Compound	Symmetry	Case	Method	Remark	Defect formation energy [eV]
Zn5Au2Ca	Immm	Au_Zn^× (10-fold site), supercell size: 24 atoms, reference: pure elements	HSE	doubtful: it includes the strain energy of another functional's geometry	-0.20
trigonal BaSi2	P-3m1	neutral C interstitial, 27-atom cell, Si-rich	HSE	doubtful: it includes the strain energy of another functional's geometry	2.62
Zn5Sc6Si	Cmmm	V_Sc^× (8-fold site), supercell size: 36 atoms, reference: pure elements	GGA-PBEsol	-	2.23
AlGa2Hf2	Fdd2	Al_Hf^×, supercell size: 30 atoms, reference: pure elements	AM05	doubtful: it includes the strain energy of another functional's geometry	2.18
AlCuPtZr	F-43m	V_Cu^×, supercell size: 32 atoms, reference: pure elements	PET-OMat-S (machine-learned potential)	-	-0.01
In2Cu2PdPtZr2	P-4m2	Zr_Pd^×, supercell size: 32 atoms, reference: pure elements	r²SCAN	-	2.97
CsBC4N4	I41/a	V_Cs^×, supercell size: 40 atoms, reference: pure elements	r²SCAN	-	7.80
InNbTa	I4mm	Nb_Ta^×, supercell size: 27 atoms, reference: pure elements	r2SCAN+SOC	doubtful: it includes the strain energy of another functional's geometry	-0.19
Ga6PAs5	R3	P_As^× (site 1 of 3), supercell size: 24 atoms, reference: pure elements	PBEsol+D3	doubtful: it includes the strain energy of another functional's geometry	-0.11
ZnLa2Ca	P4/mmm	V_La^×, supercell size: 32 atoms, reference: pure elements	r²SCAN	-	1.45
Pt2AuCu5	I4/mmm	neutral Pt-on-Cu antisite (next to 2 Au, 6 Cu and 4 Pt), 32-atom cell, from the pure elements	r²SCAN	-	0.38
ordered InP0.875As0.125	Pmmm	V_In^× (site 3 of 4), supercell size: 32 atoms, reference: pure elements	r2SCAN+SOC	doubtful: it includes the strain energy of another functional's geometry	2.30